Simulation summary

β-Ga2O3 (C2/m) with Te on 4.17% of the Ga sites (1.6×10²¹ cm⁻³), periodic array of neutral dopants, site beside 6 O, at the undoped r2SCAN lattice, site symmetry m, no spin-orbit coupling / TASK on r2SCAN geometries (remark: not checked against measurements; another form is close in energy, and other methods may prefer it) / mean energy of the second-lowest minority-spin Te p level in the conduction band (above the valence band edge): 6.68 eV / bottom of the second-lowest minority-spin Te p level in the conduction band (above the valence band edge): 6.24 eV / top of the second-lowest minority-spin Te p level in the conduction band (above the valence band edge): 7.27 eV / filling of the second-lowest minority-spin Te p level in the conduction band: 0.0 % / share on Te of the second-lowest minority-spin Te p level in the conduction band: 36 %